Computed values

formation of Sc(OH)2(NH2)(H2O) and ScFCl2(H2O) from HF and Sc(OH)2(NHScCl2(H2O))(H2O) in aqueous solution, 1 mol dm⁻³ in pure water, undissociated forms, no explicit solvent; r2SCAN-D4/SMD//B3LYP-D4 (remark: checked against only a few measurements; the continuum hydrates HF too weakly); reaction free energy at 25 °C: -103.1 kJ mol⁻¹
aqueous reaction with reactants HF and Hf(OH)3(NH2) and products NH3 and HfF(OH)3, 1 mol dm⁻³ in pure water, undissociated forms, no explicit solvent; r2SCAN-D4/SMD//B3LYP-D4 (remark: checked against only a few measurements; the continuum hydrates HF too weakly); reaction free energy at 25 °C: -129.6 kJ mol⁻¹
reaction H3PO4 + SiF(OH)2(CH2SiH3) → SiH3(CH3) + SiF(OH)2(OP(O)(OH)2) in water, 1 mol dm⁻³ in pure water, undissociated forms, no explicit solvent; PBE0-D3(BJ)/SMD//B3LYP-D4 (remark: checked against only a few measurements); reaction free energy at 25 °C: -72.2 kJ mol⁻¹
the aqueous reaction Br2 + GeH2(SiH3)2 → SiH3Br + GeH2Br(SiH3), undissociated molecules at 1 mol/L in pure water, no explicit solvent; ωB97M-V/SMD//B3LYP-D4 (remark: checked against only a few measurements); reaction free energy at 25 °C: -256.5 kJ mol⁻¹; electronic energy of reaction: -256.3 kJ mol⁻¹
aqueous reaction with reactants S(O)2(OH)(OOH) and GeH2(OH)(SiH3) and products H2SO4 and GeH2(OH)(OSiH3), 1 mol dm⁻³ in pure water, undissociated forms, no explicit solvent; PBE0-D3(BJ)/SMD//B3LYP-D4 (remark: checked against only a few measurements); reaction free energy at 25 °C: -452.0 kJ mol⁻¹
aqueous reaction with reactants CH3C(O)OOH and SiF3(SiF3) and products CH3COOH and SiF3(OSiF3), 1 mol dm⁻³ in pure water, undissociated forms, no explicit solvent; PBE0-D3(BJ)/SMD//B3LYP-D4 (remark: checked against only a few measurements); reaction free energy at 25 °C: -562.0 kJ mol⁻¹
aqueous reaction C2H12O4Si4 (SMILES C[Si]1(C)O[SiH2]O[SiH2]O[SiH2]O1) + H2O → Si(OH)(CH3)2(OSiH2OSiH2OSiH2OH), 1 mol dm⁻³ in pure water, undissociated forms, no explicit solvent; ωB97M-V/SMD//B3LYP-D4 (remark: checked against only a few measurements); reaction free energy at 25 °C: 28.4 kJ mol⁻¹; electronic energy of reaction: -4.0 kJ mol⁻¹
formation of GaCl2(OH)(H2O) and Ga(OH)3(H2O) from H2O and Ga(OH)2(OGaCl2(H2O))(H2O) in aqueous solution, 1 mol dm⁻³ in pure water, undissociated forms, no explicit solvent; r2SCAN-D4/SMD//B3LYP-D4 (remark: checked against only a few measurements); reaction free energy at 25 °C: 43.2 kJ mol⁻¹
formation of P(O)(OH)2(OAl(OH)2(H2O)) and AsH3 from H3PO4 and Al(OH)2(AsH2)(H2O) in water, 1 mol dm⁻³ in pure water, undissociated forms, no explicit solvent; ωB97M-V/C-PCM//B3LYP-D4 (remark: checked against only a few measurements); reaction free energy at 25 °C: -127.7 kJ mol⁻¹
aqueous reaction with reactants Si(NH2)(OSiH3)2(NHSiH3) and H2O2 and products SiH3(NH2) and Si(NH2)(OOH)(OSiH3)2, 1 mol dm⁻³ in pure water, undissociated forms, no explicit solvent; LC-ωPBE-D3(BJ)/SMD//B3LYP-D4 (remark: checked against only a few measurements); reaction free energy at 25 °C: -5.6 kJ mol⁻¹
the aqueous reaction HBr + AlCl2(AsH2)(H2O) → AsH3 + AlBrCl2(H2O), undissociated molecules at 1 mol/L in pure water, no explicit solvent; PBE0-D3(BJ)/SMD//B3LYP-D4 (remark: checked against only a few measurements); reaction free energy at 25 °C: -98.9 kJ mol⁻¹
aqueous reaction S(O)2(OH)(OOH) + H14Si9 (SMILES [SiH2]1[SiH]2[SiH2][SiH]3[SiH2][SiH]1[SiH2][SiH]3[SiH2]2) → H2SO4 + H14OSi9 (SMILES O[Si]12[SiH2][SiH]3[SiH2][SiH]([SiH2][SiH]1[SiH2]3)[SiH2]2), 1 mol dm⁻³ in pure water, undissociated forms, no explicit solvent; DLPNO-CCSD(T)/CBS//B3LYP-D4 plus ωB97M-V/SMD solvation (remark: checked against only a few measurements); reaction free energy at 25 °C: -424.2 kJ mol⁻¹
the aqueous reaction H2O + HfF3(NH2) → NH3 + HfF3(OH), undissociated molecules at 1 mol/L in pure water, no explicit solvent; DLPNO-CCSD(T)/CBS//B3LYP-D4 plus ωB97M-V/SMD solvation (remark: checked against only a few measurements); reaction free energy at 25 °C: -73.7 kJ mol⁻¹
the aqueous reaction HCl + Hf(OH)3(OHfF2(OH)) → HfF2Cl(OH) + Hf(OH)4, undissociated molecules at 1 mol/L in pure water, no explicit solvent; r2SCAN-D4/SMD//B3LYP-D4 (remark: checked against only a few measurements); reaction free energy at 25 °C: -16.6 kJ mol⁻¹
reaction between HF and Si(OH)3(OSiF(OH)2) in water yielding two equivalents of SiF(OH)3, 1 mol dm⁻³ in pure water, undissociated forms, no explicit solvent; PBE0-D3(BJ)/SMD//B3LYP-D4 (remark: checked against only a few measurements; the continuum hydrates HF too weakly); reaction free energy at 25 °C: -30.6 kJ mol⁻¹
transformation of Si(OH)3(Si(GeH3)2(SiH3)) into Si(OH)4 and SiH(GeH3)2(SiH3) by reaction with H2O under aqueous conditions, 1 mol dm⁻³ in pure water, undissociated forms, no explicit solvent; LC-ωPBE-D3(BJ)/SMD//B3LYP-D4 (remark: checked against only a few measurements); reaction free energy at 25 °C: -98.6 kJ mol⁻¹